Calculated properties

1. InAlBi2 in I-42d, No. 122: r²SCAN net moment 0.00 μB per atom
2. Li3MgGe in Cmcm, No. 63: r2SCAN+rVV10 volume 16.7 Å³ per atom
3. Li2AgIn in F-43m, No. 216: phonons alone in r2SCAN, at 300 K mean free path of electrons at 300 K in r2SCAN 12.7 nm
4. GeBrF in Pnma, No. 62: HSE06 computed least direct gap 4.09 eV
5. CsLuZnTe3 in Cmcm: r2SCAN+rVV10 volume 34.7 Å³ per atom
6. SrTi2O5 in C2, No. 5: HSE06 computed band gap 3.55 eV
7. Na2CrF4 in P2_1/c, No. 14, double counting: following, kelvin: 600: r2SCAN+DMFT at 600 K, paramagnetic paramagnet's gap by DMFT 3.9 eV, paramagnet's largest lasting local moment along one axis by DMFT 3.92 μB, largest instantaneous local moment along one axis by DMFT 3.94 μB
8. half-Heusler FeTiTe: r²SCAN density 7.70 g/cm³, energy above competing phases 150 meV/atom, cohesive energy 4.28 eV/atom